Compound & System & Method & Remark & Energy of mixing from FeS and FeSe as such sheets [meV/atom] \\
\hline
ordered FeSe0.5S0.5 & atomically thin sheet & GGA-PBEsol & doubtful: the cell and its end members may not have kept one structure & -4.712 \\